Simulation summary

- interstitial H near the interface of SiO2 on Si(111), 3.4 Å into the amorphous SiO2 from interface 1, bonded to 1 O at charge +1, bonded to 1 Si at charge -1: HSE06 (remark: one site in one model; one charge is only metastable; its rebonding leaves an atom further out short of a bond; the H stays a proton, with its electrons on the stack's own atoms; this method missed its lab check) Fermi energy relative to the Si VBM at which charge states +1 and 0 are equally stable 1.63 eV, (+1/0) charge transition level below the CBM of Si -0.51 eV, +1/0 CTL referenced to the VBM of amorphous SiO2 5.17 eV, conduction band minimum of amorphous SiO2 minus the (+1/0) charge transition level 2.30 eV
- amorphous In-Zn oxide (In:Zn = 1:3), O atom (bonded to 1 In and 3 Zn; 3.49 Å from the defect) at an O vacancy (charge 0; the missing O was bonded to 1 In and 3 Zn; nearest metals Zn at 1.8 Å, Zn at 1.9 Å, In at 2.2 Å, Zn at 2.8 Å and Zn at 3.4 Å): r²SCAN (remark: such values missed their lab check; a learned potential made the glass) C_Q (e²qQ/h) of ¹⁷O -2.70 MHz, asymmetry parameter of the nuclear quadrupole interaction 0.58
- Ti substituting for Al at the coincidence interface of Al3Sc(111) with Ti-terminated TiN(111), one impurity atom per 0.87 nm², near-coincidence match of 1:4 surface cells, in-plane rotation 0°, misfit accommodated by straining TiN -3.4% and -3.4%: PBEsol (remark: not checked against measurements; an idealized interface, with no sites tried inside the TiN) minimum segregation energy over all sites, relative to a substitutional site in bulk Al3Sc (negative if bound) 0.00 eV
- cobalt atom replacing aluminum at the Σ3 [1-10](111) symmetric tilt grain boundary in RuAl of CsCl type, 1 solute atom per 0.62 nm²: PBEsol (remark: not checked against measurements; the fracture surfaces are metastable) solute-induced change in the work of separation per solute atom in the Rice-Wang model, lowest-energy site on either fracture surface (negative = embrittling) -0.37 eV
- monoclinic HfO2 (P21/c), C on O's site next to Zr on Hf's site, charge +3, spin 1/2, on the O site with 3 Hf at a mean 2.08 Å, about C1 symmetry, nucleus: Hf with 7 O at 2.07 to 2.20 Å, 2.91 Å from the atom with the most spin: PBEsol on HSE06 geometries Voronoi spin population of the atom 0.011 electrons
- iridium dioxide (P4_2/mnm), substitutional Bi impurity at the Ir site: PBEsol on r²SCAN geometries (remark: not checked against measurements) solution energy of Bi relative to bulk Bi and bulk Ir 0.82 eV
- amorphous Ga-Zn mixed oxide with a molar Ga-to-Zn ratio of 1:2, Ga atom (with a share of the trapped electrons; neighbours O at 1.86, 1.87 and 1.89 Å; nearest metal Ga at 2.62 Å; 1.69 Å from the defect) at an O vacancy (charge 0; the missing O was bonded to 3 Ga and 1 Zn; nearest metals Ga at 1.6 Å, Ga at 1.7 Å, Ga at 2.1 Å, Zn at 2.4 Å and Ga at 3.1 Å): r²SCAN ΔSCF (remark: not checked against measurements; a learned potential made the glass) Ga 2p core-level shift (CLS) from the mean Ga binding energy in the pristine film -0.28 eV
- reaction Rh(EtCp)(cod)* → Rh(cyclo[CCH2CH2CHCHCH2CH2CH])(EtCp)* + H* on Rh(211) precovered with 1.1 (EtCp) per nm², 1.78 nm² cell, cod: 1,5-cyclooctadiene: harmonic transition-state theory on r²SCAN+rVV10//rev-vdW-DF2 (remark: the same calculation in rev-vdW-DF2 missed its lab check on clean surfaces' barriers; an adsorbate's ring lies on the surface, and has nearly left its metal; DFT didn't follow the whole path; the slab's lower magnetic state isn't used; may be too fast, as any rise to the separated fragments isn't counted) decadic logarithm of the forward rate coefficient in s⁻¹ at 200 °C 11.8, decadic logarithm of the forward rate coefficient in s⁻¹ at 300 °C 11.8, decadic logarithm of the forward rate coefficient in s⁻¹ at 400 °C 11.9
- rutile stannic oxide, Sb–Ga defect pair (Sb(Sn)–Ga(Sn)), charge +1, spin 1/2, about Cs symmetry, nucleus: O with 1 Ga at 2.16 Å and 2 Sn at 2.18 to 2.21 Å, with the most spin: DD-PBE0 on HSE06 geometries ¹⁷O isotropic hyperfine coupling constant -52.5 MHz, uniaxial hyperfine constant b of the oxygen-17 nucleus (A∥ = a + 2b) -131 MHz, ¹⁷O nuclear quadrupole coupling e²Qq/h -13.3 MHz, Voronoi spin population of the atom 0.899 electrons
- wurtzite AlN (P63mc), B on Al's site next to Zr on Al's site, charge +1, atom: B with 4 N at 1.63 to 1.70 Å, part of the defect: PBEsol ΔSCF on r²SCAN geometries (remark: such values missed their lab check, which had only other elements) B 1s XPS chemical shift vs. B on the Al site (q = 0) 0.46 eV
- IGZO (R3m), interstitial Au, chemical potentials referenced to the elemental phases: HSE06 (remark: a lower state may be missing; not checked against measurements) ΔHf (EF = E_VBM + Eg/2) 3.41 eV, stable charge state q at midgap EF 1 e, E_f(q = +1, EF = E_VBM) 1.88 eV
- ScAl (Pm-3m), Li migration by the vacancy mechanism, on Al's site, paired with a vacancy of Al: PBEsol on r²SCAN geometries (remark: not checked against measurements; the whole cell distorts, so it may depend on the cell's size; an upper bound; activation energies built on it missed their lab check) migration barrier in all three dimensions 2.71 eV, highest transition-state energy among the impurity hops, referenced to the ground-state impurity–vacancy complex 1.79 eV
- extra W atom in porous organosilicate dielectric (SiCOH) with 2 CH3 : 3 Si, EF = E_CBM − Eg/2: r²SCAN+rVV10 on r²SCAN geometries (remark: not checked against measurements; the glass is a bond-switching model; a higher charge may be more stable; no lower charge was tried) stable charge state q 0.00 e
- Ir(CH2CHCH2)3(a) → Ir(CH2CHCH2)2(a) + CH2CHCH2(a) on Ir(211) precovered with 7.7 × 10¹⁴ NH/cm², A = 1.82 nm²: harmonic transition-state theory on optB88-vdW//rev-vdW-DF2 (remark: the same calculation in rev-vdW-DF2 missed its lab check on clean surfaces' barriers; may be too fast, as any rise to the separated fragments isn't counted) decadic logarithm of the forward rate coefficient in s⁻¹ at 200 °C 7.3, decadic logarithm of the forward rate coefficient in s⁻¹ at 300 °C 8.3, decadic logarithm of the forward rate coefficient in s⁻¹ at 400 °C 9.0, log10 of the reactive sticking coefficient at 300 °C, neglecting site blocking by the layer 0.0
- dissociation of adsorbed SiHCl3 into SiHCl2* and Cl* on the Co/Si-terminated (100) surface of CoSi at a Cl precoverage of 8.5 nm⁻², A = 1.17 nm²: harmonic transition-state theory on optB88-vdW//rev-vdW-DF2 (remark: the same calculation in rev-vdW-DF2 missed its lab check on clean surfaces' barriers; the surface itself rearranges; the layer rearranges into a higher form than its reference, and a lower one may exist; the saddle has no imaginary mode on a rigid slab) log10 of the backward rate constant in site⁻¹ s⁻¹ at 300 °C and unit coverages 4.9
- 3-atom Mg cluster on the Mo(110) surface, lowest-lying isomer found, unreacted with the support: PBEsol (remark: the same calculation in r2SCAN+rVV10 missed its lab check) cluster binding energy per atom vs. separated adatoms on the surface (positive = bound) 0.07 eV, energy required to detach a single atom from the cluster onto the bare surface as an isolated adatom 0.13 eV, energy per atom relative to the bulk metal -0.57 eV, per-atom atomization energy of the supported cluster, to free atoms and the bare surface 2.29 eV
- germanium (Fd-3m), Fe interstitial at the 90° Shockley partial dislocation, Burgers vector 1/6⟨112⟩, line along ⟨110⟩, glide plane (111), core structure: glide set, with the double-period reconstruction, one defect per 16.1 Å of line: r²SCAN (remark: this method missed its lab check in Si) Eb to the dislocation (q = +1, Eb > 0 attractive) 0.44 eV, Eb to the dislocation (q = 0, Eb > 0 attractive) 0.81 eV
- homogeneous gas-phase protolytic reaction between W(OH)3Cl3 and H2O producing W(OH)4Cl2 and HCl: ωB97M-V//ωB97X-D3(BJ) (remark: this method missed its lab check on activation energies; a lower saddle may exist) ΔH‡(298 K) relative to separated reactants on the singlet surface 48.6 kJ/mol
- amorphous mixed oxide of indium, gallium and zinc in the atomic proportions 10:1:1, O atom (bonded to 3 In and 1 Zn; to 4 In without the defect; 2.90 Å from the defect) at an O vacancy holding one H (charge -1; as H on metal; the missing O was bonded to 4 In; nearest metals In at 2.0 Å, In at 2.4 Å, Zn at 2.6 Å, In at 2.8 Å and In at 2.8 Å): r²SCAN (remark: not checked against measurements; a learned potential made the glass; it may ionize in a larger cell; metals trap two of the electrons, and in HSE06 such forms are almost never as stable as charge +1; includes a lasting rearrangement of the glass; without the cell's charged background, about 0.2 eV higher per unit of positive charge; with the core hole its sign may differ) initial-state oxygen 1s core-electron binding energy minus its mean value in the film without defects 0.39 eV, initial-state oxygen 1s core-electron binding energy minus that of the same atom without the defect 0.34 eV
- zinc-blende boron monophosphide (F-43m), interstitial N, in the q = +1 charge state: r²SCAN + T-matrix (remark: not checked against measurements) lowest-lying phonon scattering resonance frequency, phase-shift derived, sharp or broad 6.2 THz
- initially bare Ag(111), after adsorbing 13.9 O per nm², removal of one surface atom as AgO(g), 0.86 nm² cell: r²SCAN+rVV10 (remark: not checked against measurements; a rebuilt layer, which a real surface needn't reach; an upper bound) energy cost of removal at the easiest site found, with any ligands abstracted from the surface 4.96 eV
- thermal-mode ALD of Ti5Si3, step 1 TiF4, step 2 SiH3N(CH3)2, on the Ti5Si3(0001) growth surface with both Si and Ti in the terminating layer, doses: 10 Pa for 2 s then 100 Pa for 10 s, with 5 s purges: a mean-field microkinetic model on r²SCAN+rVV10//rev-vdW-DF2 (worse than guessing on published processes) (remark: this model missed its lab check; some by-products' volatility is assumed; no growth of Ti5Si3, with solid TiF3 favoured; that may be false, as this functional puts deposition too far uphill) net Si GPC at 100 °C 0.0080 atoms/nm², net Ti GPC at 100 °C 0.00 atoms/nm²
- 4H-SiC(000-1)–H (one H per topmost C) after I substitution at 9.2 sites per nm², reaction H(surface) + 1/2 I2(g) → I(surface) + 1/2 H2(g), cell area 0.98 nm²: rev-vdW-DF2//r²SCAN+rVV10 (remark: r2SCAN+rVV10 missed its lab check on metals; on the hexagonally stacked one of this polytype's two terraces; this coverage is unstable against its neighbours, or a lower structure was missed) avg. reaction energy, zero to current coverage 1.53 eV
- polar orthorhombic (Pca21) Hf0.5Zr0.5O2 with Ga on 12.5% of the cation sites and compensating vacancies on 3.12% of the O sites, ε = 0% (biaxial), (111) film, Hf14Zr14Ga4O62 SQS supercell, uniform P reversal, oxygen moving across the cation planes via a Pbcm structure: r²SCAN+rVV10 (remark: not checked against measurements; includes an atom's hop to another site) ferroelectric switching barrier 137.2 meV per formula unit, ΔE between final and initial polarization states, E_final − E_initial, with dopants kept on their original sites 18.5 meV per formula unit, spontaneous polarisation along c, taken as half the switched charge 76.1 μC/cm2, spontaneous polarization Ps perpendicular to the film plane 44.2 μC/cm2
- tungsten monocarbide (P-6m2), freestanding 0.71-nm-thick (0001)-oriented thin film, ordered array of 6.8 nitrogen adatoms per nm² on the upper face of 5 atomic layers ending in tungsten on both sides: PBEsol on rescaled r²SCAN geometries (remark: this method missed its lab check on elements' work functions) average work function of the top and bottom surfaces 5.48 eV
- a-SiBCN (8 at.% H, Si28B24N54C8H10 supercell), reaction Si-N + CH3OH → Si-OCH3 + H-N of one molecule with one Si-N bond, one bond selected for low TS and product energies, r = 1.84 Å, CN(attacked Si) = 4 N, CN(leaving N) = 3 Si, angles to the bond at the leaving atom 108° and 129°: transition-state theory on r²SCAN+rVV10 (remark: not checked against measurements; the glass is a bond-switching model; this glass's gap and easiest reactions may be those of defects; no tunnelling or back reaction) log10 of the rate constant in s⁻¹ from the pre-reaction complex at 400 °C 9.5, log10 of the reaction rate per bond in s⁻¹ at 400 °C, in equilibrium with the gas at 1 bar 8.5, log10 of the rate constant in s⁻¹ from the pre-reaction complex at 900 °C 10.8, log10 of the reaction rate per bond in s⁻¹ at 900 °C, in equilibrium with the gas at 1 bar 6.9
- Si0.5Ge0.5(001)-(2×1) at the Si in-plane lattice parameter (ε = −2.0%), otherwise clean, reaction SiHCl* → SiH* + Cl* (decomposition of an adsorbed fragment; the group's Cl moves to a surface Si atom that is two bonds from its site) bridging the two atoms of one dimer (Si and Si), surface supercell of 2.36 nm²: r²SCAN+rVV10 (remark: this method missed its lab check on barriers; may be too high, as neighbouring dimers tilt alike at a saddle; one random arrangement of the alloy) Ea 0.66 eV, reverse activation energy 0.65 eV
- nickel monoaluminide (Pm-3m), tensile axis ∥ [221], all other σij = 0: r²SCAN (remark: past the first instability in r2SCAN) transverse strain perpendicular to the loading direction and to [1-10] at 25% tensile strain -9.4 %
- beta-Ga2O3 (C2/m), Be on Ga's site next to S on O's site, in its lowest form at each charge: HSE06 (remark: not checked against measurements) ΔE^f (q = -1, EF = Ev, hydrostatic, ΔV/V0 = -1.5%) 44 meV, ΔE^f (q = -1, EF = Ev, hydrostatic, ΔV/V0 = +1.5%) -45 meV, change in defect formation energy at -2% biaxial strain in the (001) plane for charge state -1, with the Fermi level at the VBM -132 meV, change in defect formation energy at +2% biaxial strain in the (001) plane for charge state -1, with the Fermi level at the VBM 8 meV, formation energy change ΔE_form at the VBM for defect charge -1 (uniaxial stress ∥ [100], -1% strain) -35 meV, formation energy change ΔE_form at the VBM for defect charge -1 (uniaxial stress ∥ [100], +1% strain) 30 meV
- the aqueous cleavage of the Si-O bond of Si(CH3)2(OH)-OSiH3 (a cluster model of a low-k organosilicate) by H2PO4⁻, 3 further explicit waters, etchant at 1 mol/L, associative path: ωB97M-V/SMD//B3LYP-D4 (remark: this method missed its lab check) in vacuo electronic energy contribution to the free energy of activation at 25 °C -31.2 kJ/mol, continuum solvation contribution to the Gibbs energy of activation at 25 °C 70.0 kJ/mol, ZPE correction to the activation free energy at 25 °C 2.8 kJ/mol, thermal enthalpy part of the Gibbs energy barrier at 25 °C -2.2 kJ/mol, activation entropy term −TΔS‡ at 25 °C 59.4 kJ/mol
- (101) surface of α-cristobalite SiO2 with 4.9 Q³ silanols per nm², reaction O-Zr(C5H5)(OH)2* + H2O → O-Zr(OH)3* + CpH (co-reactant's ligand exchange; following O-H* + ZrCp(NMe2)3 → O-Zr(C5H5)(NMe2)2* + HNMe2 and then O-Zr(C5H5)(NMe2)2* + H2O → O-Zr(C5H5)(NMe2)(OH)* + HNMe2 and then O-Zr(C5H5)(NMe2)(OH)* + H2O → O-Zr(C5H5)(OH)2* + HNMe2; the grafted Zr is bonded to one O of the surface), simulation cell of area 1.63 nm²: HSE06-D3(BJ)//r²SCAN+rVV10 computed HOMO–LUMO gap of the thin slab before reaction (including surface states) 5.79 eV, pre-reaction HOMO level of the slab relative to E_vac -7.05 eV, vacuum-referenced LUMO level of the slab prior to the reaction -1.26 eV, computed transition-state bandgap of the thin slab with surface states included 4.98 eV, computed energy gap of the reacted thin slab including surface states once any gaseous product has left 7.09 eV, slab HOMO energy vs. vacuum after reaction (any gas-phase product removed) -8.52 eV
- amorphous In-Zn mixed oxide with a molar In-to-Zn ratio of 1:2, O atom (bonded to 1 In and 2 Zn; 3.87 Å from the defect) at interstitial H (charge +1; as a hydroxyl; nearest metals Zn at 2.4 Å, Zn at 2.5 Å, In at 2.7 Å, In at 2.7 Å and Zn at 3.0 Å): r²SCAN (remark: not checked against measurements; a learned potential made the glass; without the cell's charged background, about 0.2 eV higher per unit of positive charge; with the core hole its sign may differ) initial-state oxygen 1s core-electron binding energy minus its mean value in the film without defects -0.31 eV, initial-state oxygen 1s core-electron binding energy minus that of the same atom without the defect -0.11 eV